Calculated properties

crystal & space group & method & remark & theoretical bandgap [eV] \\
\hline
Ta$_{2}$Mn$_{2}$Cr$_{3}$Ru & Pmmm, No. 47 & PBEsol+SOC & doubtful & 0.00 \\